DFT results

Crystal, Symmetry, System, Functional, Remark, Result
LiLa2SbO6, P21/c, "neutral Li vacancy, 40-atom cell", GAM, -, total spin magnetic moment of the cell 1 Bohr magnetons; largest on-site spin moment 0.080 Bohr magnetons
Ti6CrGa5(001), "Immm, No. 71", 6.0 Å thick film, PBEsol, doubtful, spin polarization near EF 5.29 %
In5AlP6, C2, "neutral P interstitial, 36-atom cell, from the pure elements", LDA, doubtful: it includes the strain energy of another functional's geometry, formation energy E_f 2.67 eV
W2Mo2S5Se3, "Cm, No. 8", "point defect In_Mo (next to 3 S and 3 Se), substitution level 1/4", optB88-vdW, -, calculated widest DOS gap near the Fermi level EF 0.222 eV; calculated HOMO-LUMO gap 0.000 eV
RuAgCuO4, "Imma, No. 74", -, TM, -, DOS near EF (about ±0.4 eV) 0.369 states/eV per atom; spin polarization near EF -22.74 %; largest on-site spin moment 1.655 Bohr magnetons
Sc4TiAs5, -, "(100) film, about 8 Å thick ({310} on the underlying cubic axes), with Lu for the outermost Sc", PBEsol, -, DOS near EF (about ±0.2 eV) 0.395 states/eV per atom
NbW3Mo8(010), "Cmmm, No. 65", 4.7 Å thick film, PBEsol, -, workfunction 4.11 eV
NaCl-type SnSe, -, "point defect Te_Sn, substitution level 1/16", mBJ, -, calculated HOMO-LUMO gap 0.000 eV
LaIrSbO, "P4/nmm, No. 129", -, HSE06, doubtful: it includes the strain energy of another functional's geometry, E_f -1.88 eV/atom
Co2Ni3Si10, "I4/mmm, No. 139", "point defect Al_Si (site 3 of 3), 10% Al doping", WC, -, DOS near EF (about ±0.4 eV) 0.208 states/eV per atom
Cs2TaBr2I4, "C2/m, No. 12", "point defect K_Cs, substitution level 1/8", r²SCAN+D3(BJ), -, substitutional energy 0.46 eV
V4AlSe8, "F-43m, No. 216", "neutral point defect Se_i, simulation box of 26 atoms", r2SCAN, -, maximum displacement of a host atom from its unrelaxed position 1.133 Å
Ca6AuSb2(10-10), "P-62m, No. 189", 7.1 Å thick film, HISS, -, calculated VBM–CBM gap 0.00 eV
Ti2MoAu(110), "Fm-3m, No. 225", 11.1 Å thick film, HSE06, -, workfunction 4.55 eV
Ru2PtCuAl2, "P4/mmm, No. 123", "point defect Ag_Pt, substitution level 1/4", PBEsol, -, DOS near EF (about ±0.4 eV) 0.812 states/eV per atom
TiSiO4(100), "P-42_1m, No. 113", 4.4 Å thick film, HSE06, -, calculated smallest valence-to-conduction band gap at the same k-point 5.066 eV